Simulation summary

Q: What does a collision-limit estimate on PBE0-D3(BJ) give for the gas-phase reaction W(CO)5(CNMe) → W(CO)4(CNMe) + CO (CNMe: methyl isocyanide) (remark: not checked against measurements)?
A: The maximum possible log10 k∞ at 200 °C, k∞ in s⁻¹ is -3.2, the maximum possible log10 k∞ at 300 °C, k∞ in s⁻¹ is 0.6 and the maximum possible log10 k∞ at 400 °C, k∞ in s⁻¹ is 3.3.